DFT results

Task: estimate the GGA-PBEsol result for Al4AsPSb2 (space group P-42m).
Answer: electron effective mass m* 0.16 m0

Q: What does GGA-PBEsol give for MgZnSnGeO6 (space group R3)?
A: The electron effective mass m* is 0.25 m0.

Q: What does r2SCAN+D3(BJ) give for a freestanding sheet of Ga4TeSeS2 (space group Cm) (thickness 1 layer) (remark: doubtful)?
A: The electron effective mass m* is 0.21 m0.

Task: estimate the PBE+D3(BJ) result for a freestanding sheet of Sb2SSeTe (space group P2_1/m) (N = 2 layers).
Answer: electron effective mass m* 0.12 m0

Task: estimate the GGA-PBEsol result for NaO3Br (space group P213).
Answer: electron effective mass m* 2.05 m0

Q: What does r2SCAN+rVV10 give for WMo3Te5Se3 (space group Pm) (remark: doubtful)?
A: The electron effective mass m* is 0.58 m0.

Task: estimate the GGA-PBEsol result for Sn2Ge2S3Te (space group Pm).
Answer: electron effective mass m* 0.35 m0

Task: estimate the revPBE result for Al5P4As (space group I-4) (remark: doubtful).
Answer: electron effective mass m* 0.33 m0

Q: What does revPBE+D3(BJ) give for LiAgS (space group I4/mmm)?
A: The electron effective mass m* is 0.37 m0.

Task: estimate the r2SCAN+D3(BJ) result for Sb4Se3Te3 (space group Pm).
Answer: electron effective mass m* 0.27 m0

Task: estimate the LDA result for BN (space group P-6m2).
Answer: electron effective mass m* 0.83 m0

Q: What does revPBE give for ScZnAlO4 (space group R3m)?
A: The electron effective mass m* is 0.42 m0.

Q: What does GGA-PBE give for GeSiN2S (space group Cm)?
A: The electron effective mass m* is 0.45 m0.

Q: What does r²SCAN give for Tl2ScAlF8 (space group I4/mmm)?
A: The electron effective mass m* is 0.59 m0.

Task: estimate the GGA-PBE result for Sc2AlInN4 (space group Cmmm) (remark: doubtful).
Answer: electron effective mass m* 0.30 m0

Q: What does GGA-PBEsol give for ScIn2Cu3O6 (space group C2/m)?
A: The electron effective mass m* is 0.62 m0.

Task: estimate the PBE+D3(BJ) result for HfSSe (space group Cm) (remark: doubtful).
Answer: electron effective mass m* 0.48 m0

Task: estimate the optB88-vdW result for TiBiAlRuO6 (space group R3).
Answer: electron effective mass m* 4.03 m0

Task: estimate the PBE+D3(BJ) result for RbK3Se2Br6Cl6 (space group R3m) (remark: doubtful).
Answer: electron effective mass m* 0.44 m0

Q: What does PBE+D3(BJ) give for a freestanding sheet of Sn2SeS3 (space group P-3m1) (thickness 1 layer)?
A: The electron effective mass m* is 0.36 m0.

Task: estimate the GGA-PBEsol result for Y2SiGeO7 (space group Cm).
Answer: electron effective mass m* 0.48 m0

Task: estimate the r2SCAN+D3(BJ) result for Sn2GeSiO8 (space group P-1).
Answer: electron effective mass m* 0.27 m0

Q: What does GGA-PBEsol give for Ca2TiSnO6 (space group P4/mmm) (remark: doubtful)?
A: The electron effective mass m* is 1.74 m0.

Q: What does LDA give for Sc3AlN4 (space group P-43m)?
A: The electron effective mass m* is 0.47 m0.

Task: estimate the GGA-PBE result for Sc2InAlGaN5 (space group Cm).
Answer: electron effective mass m* 0.56 m0

Task: estimate the LDA result for Mg2SO (space group I-42d).
Answer: electron effective mass m* 0.32 m0

Q: What does GGA-PBEsol give for Na2TaNbO6 (space group R3m) (remark: doubtful)?
A: The electron effective mass m* is 0.56 m0.

Task: estimate the GGA-PBE result for CdZn3SeSTe2 (space group Cm).
Answer: electron effective mass m* 0.08 m0

Task: estimate the rev-vdW-DF2 result for a sheet of Ge2TeSe (space group Pmc21) (3 layers) (remark: doubtful).
Answer: electron effective mass m* 0.18 m0

Q: What does LDA give for Al5GaAs2Sb4 (space group C2) (remark: doubtful)?
A: The electron effective mass m* is 0.12 m0.

Q: What does r2SCAN+rVV10 give for a freestanding sheet of berndtite (SnS2) (space group P-3m1) (N = 2 layers)?
A: The electron effective mass m* is 0.39 m0.

Task: estimate the GGA-PBEsol result for Mg3CdH5F3 (space group Amm2).
Answer: electron effective mass m* 0.48 m0